Calculated properties

Within DFT (r2SCAN), Nb$_{14}$RhZn [Cmmm] is found to have a CIELAB lightness of 83, a redness (a*) of 0.00, a b* coordinate in CIELAB colour space of 6 and a CIELAB chroma C* of 6.

Within r2SCAN shifted to the HSE06 gap, KLiNd$_{2}$Mo$_{4}$O$_{16}$ [C2/c] is found to have a RI at 589 nm (along b) of 2.07, a refractive index at 27° from [001] at a wavelength of 589 nm of 2.08 and a refractive index at 589 nm for light polarized at 30° to a of 2.11.